First-principles data

Q: What does r2SCAN give for Na interstitial migration in IrSi (space group #62) (axes b < a < c) (remark: not checked against measurements)?
A: The migration energy along [010] is 1.92 eV, the Em (3D) is 2.26 eV, the formation energy of the highest transition state for Na migration, referenced to bulk Na is 5.07 eV, the ΔE (true interstitial − most stable form, on a host atom's site) is 1.18 eV and the migration barrier for purely interstitial diffusion, without occupying a host lattice site is 1.08 eV.

Q: What does r2SCAN give for NbAl3 (space group #139) (D022 structure, in tension along [111], other stresses relaxed) (remark: past the first instability in r2SCAN)?
A: The ε_trans along [1-10] at ε_axial = +30% is -1.8 %.

Q: What does HSE06 give for V_Si near the interface of HfO2 over SiO2 on Si(110) (0.8 Å into the Si from interface 1, the upper (110) face of Si against SiO2, at a site bonded to 1 O + 3 Si) (remark: one site in one model; shallow levels aren't counted; includes a wider rearrangement of the stack)?
A: The stable defect charge state q from VBM to CBM of Si is 0.00 e.

Q: What does HSE06-D3(BJ)//r2SCAN+rVV10 give for the reaction Y* + 3 F* + 2 Hacac(g) → YF(acac)2(g) + 2 HF(g) at the added Y atom (originally bonded to 6 F) on (010) surface of YF3 with one extra YF3 unit (1.66 nm² cell) (remark: r2SCAN+rVV10 missed its lab check on which materials etch)?
A: The ΔE_overall per atom removed is 2.06 eV.

Task: estimate the r2SCAN result for a Zn atom (bonded to 4 O; 2.48 Å from the defect) at interstitial H (charge -1; as a hydroxyl; nearest metals Zn at 2.5 Å, In at 2.6 Å, Zn at 2.9 Å, In at 2.9 Å and Zn at 3.4 Å) in amorphous multicomponent oxide with In, Ga and Zn cations in a mole ratio of 1:1:4 (remark: not checked against measurements; a learned potential made the glass; metals trap two of the electrons, and in HSE06 such forms are almost never as stable as charge +1; includes a lasting rearrangement of the glass; without the cell's charged background, about 0.2 eV higher per unit of positive charge; with the core hole its sign may differ).
Answer: initial-state Zn 1s core-level shift (CLS) from the mean Zn binding energy in the defect-free film 0.42 eV and initial-state contribution to the Zn 1s binding energy shift, referenced to the same atom with no defect present -0.13 eV

Q: What does HSE06 give for As on N's site next to a vacancy of N in wurtzite GaN (space group P63mc) (net spin 0 μB at charge +1 and 1 μB at charge 0, in a metastable form at charge +1) (remark: such energies were too low in their lab check)?
A: The vertical photoionisation energy for electron release from charge state 0 is 1.35 eV and the vertical photoluminescence energy for hole capture at charge 0 is 1.86 eV.

Q: What does HSE06-D3(BJ)//r2SCAN+rVV10 give for the reaction La-O-H* + Ti(OMe)4 → La-O-Ti(OMe)3* + MeOH (next cycle's ligand exchange; following O-H* + LaCp3 → O-La(C5H5)2* + CpH and then O-La(C5H5)2* + H2O → O-La(C5H5)(OH)* + CpH and then O-La(C5H5)(OH)* + H2O → O-La(OH)2* + CpH; the grafted La is bonded to two O and two OH of the surface) on α-cristobalite SiO2(101) surface with 4.9 single silanol groups/nm² (1.63 nm² cell) (remark: the starting surface has a lower form)?
A: The theoretical thin-slab band gap with surface states for the starting surface is 6.73 eV, the pre-reaction HOMO level of the slab relative to E_vac is -7.96 eV, the lowest unoccupied orbital energy of the unreacted slab on the vacuum scale is -1.23 eV, the theoretical thin-slab band gap including surface states at the transition state is 5.83 eV, the theoretical thin-slab band gap including surface states after the reaction and removal of any gaseous product is 6.26 eV and the vacuum-aligned highest occupied eigenvalue of the slab in the final state without any gas-phase product is -7.47 eV.

Task: estimate the RPBE//rev-vdW-DF2 result for the reaction CHCHCCHC* → CHCHCCH* + C* on Rh(100) (remark: not checked against measurements).
Answer: reaction energy at infinite separation of the adsorbed species -0.82 eV

Q: What does r2SCAN give for a Zn atom (bonded to 5 O; to 4 O without the defect; 3.68 Å from the defect) at an O vacancy holding one H (charge -1; as H on metal; the missing O was bonded to 1 Ga and 2 Zn; nearest metals Ga at 1.8 Å, Zn at 1.9 Å, Zn at 2.5 Å, Ga at 2.9 Å and Zn at 3.4 Å) in amorphous In-Ga-Zn oxide (In:Ga:Zn = 1:3:6) (remark: not checked against measurements; a learned potential made the glass; it may ionize in a larger cell; metals trap two of the electrons, and in HSE06 such forms are almost never as stable as charge +1; without the cell's charged background, about 0.2 eV higher per unit of positive charge; with the core hole its sign may differ)?
A: The initial-state Zn 1s core-level shift (CLS) from the mean Zn binding energy in the defect-free film is -0.16 eV and the initial-state contribution to the Zn 1s binding energy shift, referenced to the same atom with no defect present is -0.50 eV.

Task: estimate the r2SCAN result for interstitial H in amorphous In-Sc oxide (In:Sc = 5:1) (mean over sites) (remark: a learned potential made the glass; not checked against measurements; the RPA puts such levels lower in energy).
Answer: thermodynamic transition level (+1/-1) below EC (only the hydride considered at q = -1) -1.10 eV

Q: What does r2SCAN+rVV10 give for the reaction WF6 → WF5* + F* (dissociative adsorption) on clean Ti(0001) (1.19 nm² cell) (remark: this method missed its lab check on barriers; a lower path may exist; no saddle was found; r2SCAN+rVV10's magnetism here may be an artefact; the barrier from the intact adsorbed state is unknown)?
A: The barrier height with respect to the start of the path is 0.00 eV.

Task: estimate the LAK on r2SCAN geometries result for an H atom (neighbours In at 1.86 Å (which has 4 O), In at 2.04 Å (5 O); nearest O at 2.61 and 2.65 Å) at an O vacancy holding two H (charge +2; as one H on metal and a hydroxyl; the missing O was bonded to 3 In; nearest metals In at 2.0 Å, In at 2.1 Å, In at 2.3 Å, Zn at 3.4 Å and In at 3.6 Å) in amorphous In-Zn mixed oxide with a molar In-to-Zn ratio of 5:1 (remark: such values missed their lab check, which had only other elements; a learned potential made the glass).
Answer: C_Q(²H) 0.064 MHz and EFG tensor asymmetry 0.11